* Na2AlNbO5 (Cc): r2SCAN meta-GGA shear modulus of elasticity 58 GPa, elastic modulus (E) 147 GPa
* niobium germanide Nb<sub>19</sub>Ge<sub>5</sub> (P2/m, No. 10), (001) surface: r2SCAN meta-GGA surface energy γ 2.16 J/m2